{"formula": "SF₆ adsorbed on a β-Si₃N₄(0001) surface terminated with 6.0 NH₂ nm⁻² and 6.0 NH nm⁻²", "case": "coverage 0.67 × 10¹⁴ cm⁻², molecular state", "xc": "r²SCAN+rVV10", "q_ads (Bader, net) [e]": -0.03, "change in vacuum level on adsorption [eV]": 0.08}
{"formula": "amorphous Ga2O3", "case": "O atom (bonded to 3 Ga; 3.12 Å from the defect) at an O vacancy holding one H (charge +1; as H on metal; the missing O was bonded to 4 Ga; nearest metals Ga at 1.8 Å, Ga at 2.1 Å, Ga at 2.2 Å, Ga at 2.3 Å and Ga at 3.4 Å)", "xc": "HSE06 on r²SCAN geometries", "remark": "such values missed their lab check; a learned potential made the glass", "¹⁷O C_Q [MHz]": 5.30}
{"formula": "Ru", "sg": "P6₃/mmc, No. 194", "case": "unsupported Ø 1.21 nm nanowire with [2-1-10] axial orientation, made, 23 atoms/cell", "xc": "DFT-r2SCAN", "remark": "magnetic here, unlike the bulk, perhaps spuriously", "average bond length change upon relaxation from the ideal cut [%]": -1.3, "greatest width of the nanowire between atomic centres [Å]": 10.8}
{"formula": "reaction Mo(CH2CHCH2)Cp(CO)2* → Mo(CH2CHCH)Cp(CO)2* + H* on Mo(110) precovered with 11.4 H per nm²", "case": "surface cell area 1.75 nm²", "xc": "harmonic transition-state theory on optB88-vdW//rev-vdW-DF2", "remark": "the same calculation in rev-vdW-DF2 missed its lab check on clean surfaces' barriers; an adsorbed state may be short-lived; may be too fast, as any rise to the separated fragments isn't counted", "200 °C forward rate constant, log10(k/s⁻¹)": 9.4, "300 °C forward rate constant, log10(k/s⁻¹)": 10.0, "400 °C forward rate constant, log10(k/s⁻¹)": 10.5}